At the r²SCAN+rVV10 on r²SCAN geometries level, cobalt interstitial in amorphous Si4O5N2 (mean over cells' lowest sites) (remark: not checked against measurements; a learned potential made the glass; charge or spin leaves the guest in some cells) shows a (0/1+) charge transition level above the VBM of 2.20 eV and a (1-/0) charge transition level above the VBM of 3.29 eV.
At the HSE06 on r²SCAN geometries level, cobalt interstitial in amorphous Ta3N5 (mean over cells' lowest sites) (remark: not checked against measurements; a learned potential made the glass) shows a (2+/3+) charge transition level above the VBM of 0.57 eV and a (1+/2+) charge transition level above the VBM of 1.90 eV.
According to r²SCAN+rVV10 with HSE06 band edges, interstitial Au in γ-InSe (space group R3m) (remark: a lower state may be missing; spin-orbit coupling matters here, and is left out; less sure for a partly filled d or f shell; a charge may not be stable) has a (0/1+) charge transition level above the VBM of 0.83 eV, a (0/1+) charge transition level below the CBM of 0.32 eV, a (1-/0) charge transition level above the VBM of 0.95 eV and a (1-/0) charge transition level below the CBM of 0.20 eV.
According to DD-r²SCAN, Mo on In's site next to interstitial O in bixbyite In2O3 (space group Ia-3) (in its lowest form at each charge) (remark: not checked against measurements) has a (1+/3+) charge transition level above the VBM of 1.51 eV, a dε(+3/+1)/dP, referenced to the VBM of -15 meV/GPa and a ∂(E_CBM − ε(+3/+1))/∂P of 50 meV/GPa.